First-principles data

When a free-standing 1.43 nm thick (112) film of Pt2Si (I4/mmm) (7 atomic layers) is calculated with RPBE on rescaled r2SCAN geometries (remark: not checked against measurements), the energy per atom relative to the bulk crystal at 0 K is 0.162 eV/atom and the energy relative to bulk, normalised to the nominal surface area (T = 0 K) is 1.17 J/m2.

When interstitial C in Ga7AlAs8 (F-43m) (an ordered alloy) is calculated with DD-RSH-CAM (remark: a lower state may be missing; this method missed its lab check), the highest thermodynamically stable charge state is 1 e.

We ran PBEsol on Mg/Nb co-substituted Pca2₁ ZrO2 (Mg on 3.12% of cation sites, Nb on 6.25% of cation sites) (fully relaxed, one Zr29Nb2MgO64 SQS, lowest unconstrained polarization switching pathway found for 32 f.u.) (remark: not checked against measurements) and found that its polarization switching barrier is 31.5 meV per formula unit.

When interstitial O atom in the vicinity of the a-HfO2/a-InGaZnO4 interface (3.2 Å into the amorphous HfO2 from interface 2, bonded to 1 Hf + 1 O at charge +2, bonded to 1 Ga + 2 In + 1 Zn at charge -2, Fermi level at the VBM of amorphous InGaZnO4, against O2 molecules) is calculated with r2SCAN (remark: one site in one model; the defect moves or rebonds away from this site; not converged with the cell's size; its depth differs with its charge; not checked against measurements), the ΔE_f, charge state -2 is 2.22 eV.

We ran DD-PBE0 on HSE06 geometries on Mg substituting for Zr next to Si substituting for Zr in monoclinic zirconia (P2_1/c) (charge -1, spin 1/2, about C1 symmetry, nucleus: Zr with 7 O at 2.09 to 2.19 Å, 2.09 Å from the atom with the most spin) (remark: this charge is never the stable one; the isotropic part is numerically unsure by about 3 MHz; the isotropic part lacks core polarization) and found that its isotropic ⁹¹Zr HFCC is 12.2 MHz.

When Ge diffusing interstitially in AlCTa2 (P6_3/mmc) is calculated with optB86b-vdW on r2SCAN geometries (remark: not checked against measurements), the migration energy in the (001) plane is 0.19 eV, the upper bound on the 3D migration barrier is 7.34 eV and the highest saddle-point energy along the Ge diffusion path relative to bulk Ge is 2.45 eV.

We ran rev-vdW-DF2 on an ordered monolayer of the phosphonic acid C12H27O3P (R-PO(OH)2 → RPO3H* + H*, R = dodecyl, H* on a surface anion) on alpha-phase Al2O3 with a clean exposed (1-102) plane (surface density 4.11 molecules per nm², 1 in each cell) (remark: not checked against measurements) and found that its monolayer formation energy per molecule from the uncoated substrate and the vapor (negative values favorable) is -4.91 eV and its reaction energy per unit area relative to the uncoated surface and gas-phase molecules (negative = favorable) is -20.2 eV/nm².

We ran RPBE on rescaled r2SCAN geometries on a substrate-free layer, 3.06 nm thick, parallel to the (11-20) plane of WC (tungsten carbide) (P-6m2) (thickness of 21 atomic planes) (remark: functionals differ widely on its moments) and found that its highest atom-resolved magnetic moment is 0.05 Bohr magnetons, its minimum local magnetic moment (negative if antiparallel to the largest) is 0.00 Bohr magnetons and its Σμ_i over all atoms in the 42-atom cell is 0.10 Bohr magnetons.

We ran HSE06 on r2SCAN geometries on an H atom (neighbours In at 1.86 Å (which has 4 O), In at 2.04 Å (5 O); nearest O at 2.61 and 2.65 Å) at an O vacancy holding two H (charge +2; as one H on metal and a hydroxyl; the missing O was bonded to 3 In; nearest metals In at 2.0 Å, In at 2.1 Å, In at 2.3 Å, Zn at 3.4 Å and In at 3.6 Å) in In-Zn-O in the amorphous phase (In:Zn at. ratio 5:1) (remark: such values missed their lab check, which had only other elements; a learned potential made the glass) and found that its ²H quadrupole coupling constant C_Q is 0.063 MHz and its electric field gradient asymmetry parameter is 0.11.

When the reaction H2O → OH* + H* (dissociative adsorption) on bare Si(100), with buckled dimers (p(2×2)) (1.18 nm² cell) is calculated with HSE06-D3(BJ)//r2SCAN+rVV10 (remark: r2SCAN+rVV10 missed its lab check on barriers; the path was followed in a higher electronic state), the energy barrier relative to the adsorbed reactants is 0.41 eV, the saddle-point energy relative to the reactant asymptote is -0.48 eV and the ΔE‡_rev is 1.93 eV.

We ran RPBE on Sn segregant at the N-terminated Ru(0001)/TiN(111) coincidence interface (1 solute per 1.01 nm², 16:13 surface unit cell match, twist angle 13.9°, TiN strain 0.3% and 0.3%) (remark: the same calculation in r2SCAN missed its lab check; an idealized interface, with no sites tried inside the TiN) and found that its solute-induced change in the work of separation per solute atom in the Rice-Wang model, solute on the TiN side after fracture (negative = embrittling) is -1.99 eV.

When the reaction Al(acac)(CH3)* → Al(acac)* + CH3* on Rh(100) (acac: acetylacetonate) is calculated with r2SCAN+rVV10//rev-vdW-DF2 (remark: this method puts whole depositions too far uphill), the ΔE_rxn (species adsorbed separately) is 0.19 eV.

We ran PBEsol ΔSCF on r2SCAN+rVV10 geometries on a Co atom (in C11H10Co2O5; bonded to 4 C and Co, and to O of the surface) of the adsorbed product of the step CCTBA → CO* + C11H10Co2O5* (CCTBA dissociates at its Co-C bond) on bare m-HfO2(-111) surface (adsorption density 0.76 nm⁻²) (remark: its lab check passed, but had no case like this; its calibration, in a metal, may not carry over; the product may have lower forms; less sure for a transition metal in a compound) and found that its Co 2p3/2 core-level binding energy (CLBE, from the surface's pre-adsorption vacuum level, aligned to one measured peak) is 785.91 eV.

When the aqueous cleavage of the Ga-O bond of Ga(OH)2(H2O)-OGa(OH)2(H2O) (a cluster model of Ga2O3) by HO2⁻ (keeping its O-O bond) (3 further explicit waters, etchant at 1 mol/L, a path on which the metal first binds the new group) is calculated with B3LYP-D4/C-PCM (remark: this method missed its lab check; the metal has fewer neighbors than in many solids, so may react far more easily than its film; the metal may hold too few waters; ωB97M-V's barriers on metals are below measured ones; forms with a further bridge, which can be much lower, were left out), the ΔG at 25 °C from the lower to the upper of the two points defining the ωB97M-V barrier is 37.6 kJ mol⁻¹.

When gaseous Mg(EtCp)2 (name: bis(ethylcyclopentadienyl)magnesium) is calculated with binary-encounter-Bethe (BEB) theory on G0W0 levels//ωB97X-D3(BJ) (remark: not checked against measurements), the total electron-impact ionization cross section Q_ion(50 eV) is 37.2 Å², the total electron-impact ionization cross section Q_ion(70 eV) is 38.8 Å², the total electron-impact ionization cross section Q_ion(100 eV) is 37.2 Å², the total electron-impact ionization cross section Q_ion(200 eV) is 28.9 Å², the total electron-impact ionization cross section Q_ion(500 eV) is 16.7 Å² and the total electron-impact ionization cross section Q_ion(1000 eV) is 10.1 Å².

We ran HISS on an interstitial H2 molecule in amorphous In-Ga-Zn oxide (In:Ga:Zn = 2:2:1) (remark: a learned potential made the glass; not checked against measurements) and found that its SD of the minimum one-step H2 hopping barrier across sites bordering voids (charge state 0) is 0.11 eV.

We ran BEEF-vdW on rev-vdW-DF2 geometries on an ordered monolayer of the phosphonic acid C6H7O3P (R-PO(OH)2 → RPO3H* + ½ H2, R = phenyl) on bare ZrN(100) (3.82 molecules per nm², 2 per cell) (remark: this kind of calculation missed its lab check; such changes were mostly too negative) and found that its ΔWF upon coating is 0.08 eV.

We ran optB88-vdW on rev-vdW-DF2 geometries on an ordered monolayer of the thiol C12H26S (R-SH → RS* + ½ H2, R = dodecyl) on bare CoSi2(111), ending in a Si-Co-Si trilayer (surface density 4.1 molecules per nm², 2 in each cell) (remark: not checked against measurements; noisy by about 0.05 eV) and found that its work function Φ of the uncoated substrate is 5.32 eV.

When the band of the antisymmetric Ru-C stretch of CH2 bonded to C and Ru (2 modes per cell) at the reacting site after the step Ru(dmbd)(CO)3 → Ru(dmbd)(CO)2* + CO* (dmbd = 2,3-dimethylbutadiene) on clean (110) surface of molybdenum (A_cell = 1.1 nm²) is calculated with PBEsol (remark: not checked against measurements; the product may have lower forms), the IR band intensity per simulation cell (electric field along the surface normal) is 0.4 km/mol.

When RuO4 on unpassivated hexagonal La2O3(0001) (non-dissociative adsorption, θ = 0.83 nm⁻²) is calculated with rev-vdW-DF2//r2SCAN+rVV10 (remark: not checked against measurements), the E_slab+ads − E_slab − E_ads,free is -1.02 eV.

We ran HSE06 ΔSCF on r2SCAN geometries on an O atom (neighbours Zn at 1.97 Å (which has 4 O), Zn at 2.01 Å (4 O), In at 2.09 Å (5 O), In at 2.24 Å (5 O); 2.53 Å from the defect) at an O vacancy with one H 2.4 Å away (charge -1; as H on metal; the missing O was bonded to 2 In and 2 Zn; the metals nearest to the vacant site are In at 1.8 Å, Zn at 2.2 Å, In at 2.4 Å, Zn at 2.4 Å and Zn at 3.5 Å) in In-Zn-O in the amorphous phase (In:Zn at. ratio 1:2) (remark: not checked against measurements; a learned potential made the glass; it may ionize in a larger cell; metals trap two of the electrons, and in HSE06 such forms are almost never as stable as charge +1; without the cell's charged background, about 0.2 eV higher per unit of positive charge) and found that its O 1s chemical shift in binding energy, referenced to the average of all O sites in the defect-free film is 0.32 eV.

When tetragonal (P42/nmc) HfO2 with La on 3.12% of the cation sites and V on 3.12% of the cation sites (stress-free, one quasi-random Hf30LaVO64 cell) is calculated with HSE06 (remark: not checked against measurements; the tetragonal cell is distorted, and is tetragonal only on average), the minimum pseudocubic lattice parameter is 5.081 Å, the second-longest pseudocubic lattice parameter is 5.094 Å and the pseudocubic long-axis length is 5.236 Å.

We ran LC-ωPBE-D3(BJ)/SMD//B3LYP-D4 on the cleavage of the Ti-O bond in Ti(OSiH3)2(OH)-OSiH3 (a model cluster for Ti silicate) by aqueous HCl (with 3 extra waters treated explicitly, 1 mol L⁻¹ preassembled etchant, metal first coordinates the incoming group) (remark: this method missed its lab check; includes the metal's uptake of water; the metal may hold too few waters; forms with a further bridge, which can be much lower, were left out) and found that its Gibbs energy change ΔG for forming the prereaction complex from the separated reactants at 25 °C is -19.4 kJ mol⁻¹, its ΔG_TS1 relative to the sum of the isolated reactants (Ti–Cl bond making, T = 25 °C) is 28.5 kJ mol⁻¹, its free energy at 25 °C of the intermediate with the bond unbroken and a new non-aqua ligand on the metal centre, relative to the isolated reactants is 2.4 kJ mol⁻¹, its ΔG of TS2 vs. separated reactants (Ti–O cleavage, 25 °C) is 29.1 kJ mol⁻¹ and its relative Gibbs energy of the post-reaction complex (25 °C, separated reactants as zero) is 11.6 kJ mol⁻¹.

We ran optB88-vdW//rev-vdW-DF2 on Si2H6* decomposition to 2 SiH3* over silicon-terminated HfSi(210) (axis convention b < c < a) (remark: not checked against measurements; an adsorbate has partly split) and found that its ΔE_rxn (species adsorbed separately) is 0.00 eV.

We ran LAK + Landauer transport on the Co_Ni substitutional defect at the (111) twin boundary of MnP-type NiSi (0.88 at/nm² of solute) (remark: the same calculation in r2SCAN missed its lab check on pure metals' clean boundaries; the solute hardly binds there; the solute's site lies off the boundary plane; may not be converged) and found that its change in specific resistance relative to the clean grain boundary is 0.040 fΩ m², its specific resistance (resistance × area) is 1.67 fΩ m², its R̄ is 50.3 % and its G/A (Landauer) is 0.3013 ×10¹⁵ S/m².

When (110) cleavage through a layer of substitutional Si on Ru sites in RuAl (ruthenium aluminide) (Pm-3m) (Si at 1.99 atoms per nm² = 1 per 4 primitive cells of the plane, no net charge, cut between atomic planes spaced 2.11 Å, Ru+Al on both sides, relaxed cleaved surface carrying Si) is calculated with r2SCAN (remark: r2SCAN probably overstates the clean faces' magnetism), the Bader charge on Si is -0.78 e, the minimum Si-Al distance is 2.627 Å, the z(Si) − z(topmost host atom) is -0.12 Å and the Si magnetic moment is 0.00 Bohr magnetons.

When an In atom (bonded to 5 O; to 6 O without the defect; 2.20 Å from the defect) at an O vacancy (charge 0; the missing O was bonded to 1 In and 3 Zn; nearest metals Zn at 1.8 Å, Zn at 1.9 Å, In at 2.2 Å, Zn at 2.8 Å and Zn at 3.4 Å) in In-Zn-O in the amorphous phase (In:Zn at. ratio 1:3) is calculated with HSE06 on r2SCAN geometries (remark: such values missed their lab check, which had only other elements; a learned potential made the glass), the ¹¹⁵In NQCC (C_Q) is -302 MHz.

When I diffusing interstitially in TiAl3 (titanium trialuminide) (I4/mmm) (I on the Al site with that Al atom displaced, fastest direction (nearly isotropic), 1 bar I2, dilute limit, no compound formation) is calculated with r2SCAN+rVV10 + harmonic transition-state theory on rescaled r2SCAN geometries and vibrations (remark: not checked against measurements; the lowest interstitial has a host atom off its site, which may take a high barrier to reach; a lower, broken-up form of the interstitial isn't counted; the small cell strains the saddle, raising its energy; one saddle of the network is mostly a move of host atoms, with an assumed prefactor; a lower path may have been missed; reaching this path from the most stable site may cost more), the log₁₀ of the permeability Φ (atoms m⁻¹ s⁻¹) at 100 °C is -81.5, the log₁₀ of the permeability Φ (atoms m⁻¹ s⁻¹) at 400 °C is -37.6 and the log₁₀ of the permeability Φ (atoms m⁻¹ s⁻¹) at 800 °C is -17.1.

When gaseous MoCp2Br (name: bromobis(cyclopentadienyl)molybdenum) is calculated with binary-encounter-Bethe (BEB) theory on G0W0 levels//ωB97X-D3(BJ) (remark: not checked against measurements), the Maxwell-averaged electron ionisation rate coefficient ⟨σv⟩ at T_e = 2 eV is 2.9e-15 m³/s, the Maxwell-averaged electron ionisation rate coefficient ⟨σv⟩ at T_e = 3 eV is 1.5e-14 m³/s, the Maxwell-averaged electron ionisation rate coefficient ⟨σv⟩ at T_e = 5 eV is 7.2e-14 m³/s and the Maxwell-averaged electron ionisation rate coefficient ⟨σv⟩ at T_e = 10 eV is 3e-13 m³/s.

We ran r2SCAN on substitutional Co on Al sites at the Al3Sc(111)/TaN(0001) interface (WC-type TaN, Ta-terminated) (substituting for Al 3.6 Å from the interface plane, one solute atom per 0.87 nm², matched at 1:4 surface cells, rotated by 0°, TaN strained by -1.6% and -1.6%) (remark: not checked against measurements; an idealized interface, with no sites tried inside the TaN) and found that its segregation energy from substitutional solution in the Al3Sc bulk (negative when the solute is bound) is 0.35 eV.

We ran harmonic transition-state theory on rev-vdW-DF2 on the reaction Al(N(CH3)2)2(acac)* → Al(N(CH3)2)2* + acac* on Al-terminated NiAl(100) (acac: acetylacetonate) (remark: this method missed its lab check on barriers; DFT didn't follow the whole path) and found that its log10 k_fwd (s⁻¹) at 200 °C is 1.4, its log10 k_fwd (s⁻¹) at 300 °C is 3.5, its log10 k_fwd (s⁻¹) at 400 °C is 5.0, its log10(k_rev/s⁻¹) at 300 °C, per site at unit coverages is 2.9 and its log10 of the reaction probability per gas-surface collision at 300 °C is 0.0.

When the reaction 21/2 [AlH(CH3)2]2(g) + 9/4 [CuCl]4(g) → Cu9Al4(s) + 8 Al(CH3)3(g) + 9 Al(CH3)2Cl(g) + 21/2 H2(g) is calculated with ωB97M-V with measured sublimation enthalpies and rev-vdW-DF2's formation energy of the solid (remark: this method missed its lab check), the ΔH_298K for the reaction is -7.00 eV.